| compound | system | functional | remark | d$_{min}$(Cu-Sc) at the Cu solute [angstrom] | d$_{min}$(Cu-Al) at the Cu solute [angstrom] | d$_{min}$(Cu-N) at the Cu solute [angstrom] | Q$_{Bader}$(Cu solute) [e] | V$_{Voronoi}$ of the Cu solute [Å3] |
|---|---|---|---|---|---|---|---|---|
| Cu at the Al site in the (111)-oriented Al$_{3}$Sc/TiN coincidence-lattice interface with N-terminated TiN | lowest-energy site, one solute atom per 0.87 nm², 1:4 surface unit cell match, twist angle 0°, TiN strain -3.4% and -3.4% | DFT-r2SCAN | an idealized interface, with no sites tried inside the TiN | 2.79 | 2.80 | 3.81 | -1.04 | 16.7 |